DFT results

compound & space group & method & result \\
\hline
orthorhombic BaRhF5 & P212121 & r2SCAN meta-GGA & pressure coefficient of the band gap dE_g/dP 22.5 meV/GPa; calculated band-gap deformation potential dE_g/d ln V -1.22 eV; calculated derivative of the smallest direct gap with respect to ln V -1.26 eV; K 54.5 GPa \\
tetragonal Ba3Sc2O5Se & P4/mmm & r2SCAN meta-GGA & m_e* (DOS) 0.65 m_e; effective DOS N_c (T = 300 K) 1.3e+19 cm⁻³; energy of the next conduction band above the lowest one 1.55 eV; m_h* 1.2 m_e; valence band DOS mass 3.8 m_e; effective valence band density of states (300 K) 1.9e+20 cm⁻³ \\
PHF4 & P21/c & r2SCAN with spin–orbit coupling & spin-orbit-induced spin splitting in the valence band 0.00 meV; valence-band spin-splitting strength α_v 0.00 eV Å; conduction-electron spin splitting 0.00 meV; coefficient α of the linear-in-k spin splitting in the conduction band 0.00 eV Å \\
orthorhombic ordered RhGa0.5Al0.5 & Pmma & r2SCAN meta-GGA & V/N 13 Å³ per atom \\
BeGa2I4 & Cm & r2SCAN+rVV10 & ⟨V_Bader⟩(Be) 2.7 Å^3; ⟨V_Bader⟩(Ga) 25.8 Å^3; ⟨V_Bader⟩(I) 46.1 Å^3 \\
rhombohedral Rb2Zn3ScF12 & R-3m & r2SCAN meta-GGA & C_abs/V of a small sphere in water (400–700 nm) 3.6 μm²/μm³; C_abs/V of a small sphere in water (700–1350 nm) 7.4 μm²/μm³ \\
rhombohedral MnO2 & R-3m & r2SCAN+U+rVV10 & effective mass of holes in the a–b plane 3.1 m_e; m*_h,∥c 17 m_e \\
tetragonal Mg2MnRh9 & P4/mmm & r2SCAN meta-GGA & Mn local moment 3.77 μ_B \\
orthorhombic Ag2ZnF5 & Cmcm & r2SCAN meta-GGA & total magnetic moment per atom 0.0 μB/atom \\
tetragonal ordered Cs0.5K0.5Au2P & I-4m2 & r2SCAN with spin–orbit coupling & r2SCAN band gap with spin-orbit coupling 0.82 eV \\
La2Pt2Cu & C2/m & r2SCAN meta-GGA & V_zz at the Cu nucleus 6.87 ×10²¹ V/m²; EFG asymmetry parameter η at the Cu site 0.15; absolute value of the nuclear quadrupole coupling constant of copper 36.6 MHz; highest-frequency Cu NQR line 18.3 MHz \\
Ba2Au2In & Cmmm & r2SCAN meta-GGA & interband contribution to ε_2 at 3 eV 6.3; interband contribution to ε_2 at 5 eV 5.1 \\
orthorhombic Zr2Ru5Si3 & Cmc21 & r2SCAN meta-GGA & ⟨V_Bader⟩(Zr) 12.7 Å^3; ⟨V_Bader⟩(Ru) 17.5 Å^3; ⟨V_Bader⟩(Si) 11.8 Å^3 \\
tetragonal La2RhAgBi4 & P-4m2 & r2SCAN+rVV10 & C_abs/V of a small sphere in water (400–700 nm) 19 μm²/μm³; C_abs/V of a small sphere in water (700–1350 nm) 7.0 μm²/μm³ \\
monoclinic Ca2AuSn2 & C2/m & r2SCAN meta-GGA & per-atom electron population of the occupied Au(5d) states 9.7; Au 5d-band center vs. E_F (occupied states) -4.93 eV; per-atom electron population of the occupied Sn(5s) states 1.6; Sn 5s-band center vs. E_F (occupied states) -7.38 eV; per-atom electron population of the occupied Sn(5p) states 3.6; Sn 5p-band center vs. E_F (occupied states) -2.29 eV \\
tetragonal ordered ScIr2Ga0.5Al0.5 & P4/mmm & r2SCAN meta-GGA & real part of the dielectric constant at a wavelength of 633 nm 3.0; imaginary part of the relative permittivity at 633 nm 29 \\